Computed values

crystal, symmetry, system, method, result
C, Fd-3m, "Mg on C's site next to Si on C's site, charge -1, spin 1/2, about Cs symmetry", DD-PBE0 on HSE06 geometries, integrated spin density summed over all C sites 0.96 electrons; integrated spin density summed over all Mg sites 0.03 electrons; integrated spin density summed over all Si sites 0.02 electrons
4H-SiC, P63mc, "Mg on Si's site next to P on C's site, 4H polytype, charge 0, spin 1/2, on the quasi-cubic site of C and the quasi-cubic site of Si, about Cs symmetry", r2SCAN on HSE06 geometries, integrated spin density summed over all C sites 0.89 electrons; integrated spin density summed over all Mg sites 0.05 electrons; integrated spin density summed over all P sites 0.03 electrons; integrated spin density summed over all Si sites 0.03 electrons